Computed values

According to rev-vdW-DF2, the reaction BF3* → BF2* + F* on Ir(100) (remark: not checked against measurements) has a reaction energy with each species adsorbed separately of 0.46 eV. At the rev-vdW-DF2//r2SCAN+rVV10 level, the reaction H* + H* → H2(g) (recombinative desorption; both atoms leave one Si atom) with both atoms from the first of two neighbouring top atoms that aren't dimerised (SiH-H and SiH-H) on Si(001)-(2×1)-H surface with the in-plane lattice strained −1.5% from its unstrained value (2.29 nm² cell) (remark: not checked against measurements) shows a ΔE_rxn (adsorbed products, before desorption) of 1.72 eV. At the rev-vdW-DF2 level, the dissociation of adsorbed HCHO to adsorbed CH2 and O on Mo(110) with 2.3 preadsorbed acetylacetonate ligands per nm² (1.75 nm² cell, acac: acetylacetonate) (remark: not checked against measurements; the layer rearranges into a lower form than its reference; the layer has a lower arrangement that the search missed) shows a reaction energy with each species adsorbed separately of -1.66 eV. At the rev-vdW-DF2 on r2SCAN+rVV10 geometries level, the reaction Al-O + H2 → Al-H + H-O of one molecule with one Al-O bond in amorphous phase of Zr2Al2O7 (at one 1.86 Å bond picked for a low transition state, with the attacked Al bonded to 5 O, and the leaving O to 2 Al and 2 Zr at angles of 90°, 132° and 140° to the bond) (remark: the same calculation in r2SCAN+rVV10 missed its lab check on reaction energies; a learned potential made the glass; other bonds change too; the search is unsure in glasses with a metal) shows a reaction energy relative to the gas-phase molecule and the pristine glass (negative = exothermic) of 0.90 eV. According to HSE06-D3(BJ)//r2SCAN+rVV10, the reaction O-H* + O-Zr(NEt2)3* → (O)2Zr(NEt2)2* + HNEt2 (later ligand exchange; following O-H* + Zr(NEt2)4 → O-Zr(NEt2)3* + HNEt2; the grafted Zr is bonded to one O of the surface) on amorphous SiO2 with a surface OH density of 4.1 nm⁻² (1.45 nm² cell) (remark: not checked against measurements; may be largely strain; one patch of a glass that a learned potential made) has a reaction energy ΔE with the products at infinite separation of -0.09 eV, a reaction energy with the products still adsorbed of -0.51 eV and a desorption energy of the gas-phase product of 0.42 eV. According to optB88-vdW//rev-vdW-DF2, the reaction Mo((CH3)3CN)2(N(CH3)2)* → Mo((CH3)3CN)(N(CH3)2)* + (CH3)3CN* on Si-terminated Mo5Si3(110) (remark: this method puts whole depositions too far uphill; a ligand is bound by another atom than usual) has a reaction energy with each species adsorbed separately of -1.46 eV. According to rev-vdW-DF2//r2SCAN+rVV10, the ligand transfer F* + Al(CH3)3 → CH3* + AlF(CH3)2, which hands CH3 to a top Hf atom (originally bonded to 6 F; already with 1 CH3 in place of as many F) on HfF4 (100) surface (1.52 nm² cell) (remark: not checked against measurements; the product has a lower form) has a ΔE from the most strongly bound state found to the isolated products of 1.87 eV. According to optB88-vdW//rev-vdW-DF2, the step N2H4* → NH2NH* + H* on hfac-precovered Rh(211) (1.7 hfac/nm²) (1.78 nm² cell, hfac: hexafluoroacetylacetonate) (remark: not checked against measurements; the layer rearranges into a higher form than its reference, and a lower one may exist; the layer has a lower arrangement that the search missed; the search may have missed a lower arrangement of the layer) has a reaction energy with each species adsorbed separately of 0.21 eV. According to r2SCAN+rVV10//rev-vdW-DF2, the reaction C2H2* → CHC* + H* on Al/Ir-terminated IrAl(110) precovered with 15.6 Al per nm² (1.02 nm² cell) (remark: not checked against measurements) has a reaction energy with each species adsorbed separately of 0.88 eV. According to optB88-vdW//rev-vdW-DF2, the reaction Ti(N(CH3)2)3(Cp)* + H* → Ti(N(CH3)2)2(Cp)* + HN(CH3)2* on Si/Ti-terminated C54-TiSi2(131) (axes a < b < c) (remark: this method puts whole depositions too far uphill; an adsorbate's ring lies on the surface, and has nearly left its metal) has a reaction energy with each species adsorbed separately of -2.37 eV. At the rev-vdW-DF2 level, the surface reaction CH3C(CH2)NCCH3* → CH3CNC(CH2)CH2* + H* over θ-CuAl2(101) (Al/Cu termination) (remark: not checked against measurements) shows a reaction energy with each species adsorbed separately of 0.20 eV. At the HSE06-D3(BJ)//r2SCAN+rVV10 level, the etch step (*Br)(*P)GaBr2 → the surface without it + GaBr3(g) (GaBr3 leaving; once the site has reacted with 3 Br2) on adsorbate-free GaP(110) (1.25 nm² cell) (remark: not checked against measurements) shows a ΔE_rxn (to separated products) of 1.48 eV. At the rev-vdW-DF2//r2SCAN+rVV10 level, the etch step *AlF3 + *O + HF(g) + HF(g) → *AlF3-F + *O-H + HF(g), where F is shared with Al (HF splitting its H-F bond over AlF3 and O, with a second HF as the proton's relay) on fluorinated α-Al2O3(1-102), with 8.2 terminal F and 8.2 bridging F per nm² (1.22 nm² cell) (remark: not checked against measurements; the surface is metastable, as it has a lower form) shows an energy of reaction between the separated reactants and the separated products of -1.25 eV. At the optB88-vdW//rev-vdW-DF2 level, Al(CH3CH(CH2)CH3)2(CH2CHCH2)* ⟶ Al(CH3CH(CH2)CH3)2* + CH2CHCH2* at the Al-terminated Ni2Al3(10-11) surface (remark: this method puts whole depositions too far uphill) shows a reaction energy with each species adsorbed separately of -0.52 eV. At the rev-vdW-DF2 level, CH2CHCH2* → CH2CCH2* + H* on Pt(111) (remark: not checked against measurements) shows a reaction energy with each species adsorbed separately of 0.20 eV. According to HSE06-D3(BJ)//r2SCAN+rVV10, the reaction Hf(NMe2)4 → Hf(NMe2)3* + NMe2* (dissociative adsorption) on bare rutile SnO2(110) (1.29 nm² cell) (remark: not checked against measurements; charge probably enters the slab's conduction band, so it's sensitive to the k-mesh and method; sensitive to the slab's thickness) has a reaction energy at the most stable site found, from separated reactants to product of -5.66 eV.